First-principles data

With r2SCAN+rVV10, we obtain for the reaction N-H* + MoOCl4 → N-MoCl4(OH)* on α-cristobalite SiO2(101) surface with 4.9 NH2 groups per nm² (simulation cell cross-section 1.63 nm²) (remark: includes a surface proton's move; other bonds change too; the slab has a lower form; the surface is metastable, as it has a lower form) a length of the new H-O bond in the product of 0.97 Å and a length of the new Mo-N bond in the product of 1.90 Å.
Calculations on the reaction RuO3(OH)* + H2 → RuHO2(OH)2* on disordered RuO2 layer on Ru(0001), with 3.8 OH per nm² (a model of ruthenium's native oxide), carrying the product of O-H* + RuO4 → O-RuO3(OH)* (simulation cell cross-section 1.57 nm²) with r2SCAN+rVV10 (remark: its electronic state is in doubt; one patch of a glass that a learned potential made; the reference surface relaxed to a lower form; the surface rearranged as it relaxed) yield a length of the new H-O bond in the product of 0.97 Å and a length of the new Ru-H bond in the product of 1.59 Å.
With r2SCAN+rVV10, we obtain for the reaction MoOF3* + H2 → MoHF3(OH)* on hydroxylated monoclinic ZrO2(-111), with 4.5 bridging OH per nm², carrying the product of O-H* + MoOF4 → O-MoOF3* + HF (1.33 nm² cell) a length of the new H-O bond in the product of 0.96 Å and a length of the new Mo-H bond in the product of 1.68 Å.
Calculations on the reaction MoO2Br* + H2 → (MoO2Br·H2)* (with its H-H bond parted) on amorphous MoO3 with 4.1 OH per nm² (a model of molybdenum's native oxide), carrying the product of O-H* + MoO2Br2 → O-MoO2Br* + HBr (1.46 nm² cell) with r2SCAN+rVV10 (remark: one patch of a glass that a learned potential made; the path was followed in a higher electronic state; the precursor's own reaction is doubtful) yield a length of the new H-O bond in the product (shorter of two) of 0.97 Å and a length of the new H-O bond in the product (longer of two) of 0.98 Å.